{"formula": "intermetallic CrMn₂Ni₉", "sg": "P4/mmm, #123", "xc": "DFT (r2SCAN)", "states at the Fermi level [per eV per atom]": 0.56}
{"formula": "barium palladium oxide (BaPd₂O₄)", "sg": "I4₁/a, #88", "xc": "DFT (r2SCAN)", "states at the Fermi level [per eV per atom]": 0.46}
{"formula": "LaSc2Pd4Al", "sg": "R-3m", "xc": "DFT (r2SCAN)", "states at the Fermi level [per eV per atom]": 0.61}
{"formula": "intermetallic Ti₄RhCu", "sg": "P4/mmm, #123", "xc": "DFT (r2SCAN)", "states at the Fermi level [per eV per atom]": 0.47}
{"formula": "La3Cu3Au", "sg": "Imm2", "xc": "DFT (r2SCAN)", "states at the Fermi level [per eV per atom]": 0.75}
{"formula": "Tl2InUTe4", "sg": "P2/m", "xc": "r2SCAN+rVV10", "states at the Fermi level [per eV per atom]": 0.28}
{"formula": "Mg4ZnGa5", "sg": "P4/mmm", "xc": "DFT (r2SCAN)", "states at the Fermi level [per eV per atom]": 0.33}
{"formula": "intermetallic ZrCrAl₄", "sg": "Pmma, #51", "xc": "DFT (r2SCAN)", "states at the Fermi level [per eV per atom]": 0.39}
{"formula": "intermetallic Zn₂Ga₆Sn", "sg": "P4/mmm, #123", "xc": "DFT (r2SCAN)", "states at the Fermi level [per eV per atom]": 0.32}
{"formula": "Rh2GaAl", "sg": "Fm-3m", "xc": "DFT (r2SCAN)", "states at the Fermi level [per eV per atom]": 0.25}
{"formula": "La₄GeSbTe₂", "sg": "P2/m, #10", "xc": "r2SCAN+rVV10", "states at the Fermi level [per eV per atom]": 0.29}
{"formula": "Ta2NiB2", "sg": "Immm", "xc": "DFT (r2SCAN)", "states at the Fermi level [per eV per atom]": 0.42}